1. Ba<sub>3</sub>Ca<sub>3</sub>O<sub>18</sub>Sr<sub>2</sub>Ta<sub>4</sub> (space group P-6): PBEsol E<sub>form</sub> -3.06 eV/atom
2. P (space group P2/m): optB88-vdW D(E) averaged from about 0.4 eV below to about 0.4 eV above E<sub>F</sub> 0.048 states/eV per atom
3. As<sub>2</sub>Ni<sub>2</sub>Sr (space group I4/mmm), -1.5% (100) biaxial strain: PBEsol (remark: without LO-TO splitting) highest optical phonon frequency at Γ 251 1/cm
4. As<sub>2</sub>Mo (space group C2/m), +2.25% shear, axes [001] and [010]: r²SCAN+SOC calculated band gap 0.00 eV; vs measured: unstrained As2Mo (C2/m): band gap = 0 eV (a metal, no gap)